[rev-vdW-DF2] zinc-blende CuCl (space group F-43m): Voigt–Reuss–Hill shear modulus = 6.47 GPa, E_VRH = 18.68 GPa, C11 = 61.00 GPa, C12 = 52.10 GPa, C44 = 8.31 GPa; vs experiment: shear modulus 8.9 GPa, Young's modulus 24.8 GPa, C11 45.4 GPa (sphalerite), C12 36.3 GPa (sphalerite), C44 14.5 GPa (sphalerite, 300 K)
[GGA-PBEsol] In₂GaPAs₂ (space group Cm), +1% axial strain along [001] at fixed cross-section: average nearest-neighbour interatomic distance = 2.487 angstrom, min. As–1NN distance = 2.477 angstrom, maximum first-shell As–neighbour separation r_max = 2.664 angstrom
[optB86b-vdW] Co₄GePt (space group P6̄m2), constrained to the Co₄GeSi lattice: net spin moment = 0.8 μB per atom
[LDA] Cs3As (space group Fm-3m), at 2 GPa (remark: doubtful): low-frequency dielectric constant = 20